{"formula": "Sn3Fe2ZnCu6S12", "sg": "#82", "xc": "r²SCAN", "16 component of the elastic stiffness tensor in Voigt notation [GPa]": 0.4}